Computed values

| Crystal | Space group | Method | Result |
|---|---|---|---|
| N2Sn3Ta2Zr3 | Fmmm, orthorhombic | r2SCAN+SOC | electronic DOS in a window of about ±0.2 eV centered on the Fermi energy 0.502 states/eV per atom |
| ordered In0.4Ga0.6As0.8Sb0.2 | I-4m2, tetragonal | DFT (r2SCAN) | mean atomic volume 26.2 A^3/atom |
| Co3In2Pd2 | C2/m, monoclinic | MACE-MPA-0 (machine-learned potential) | bulk elastic modulus 119 GPa |
| Ta2TiBi | Cmcm | SOGGA11 | mean atomic volume 20.4 A^3/atom |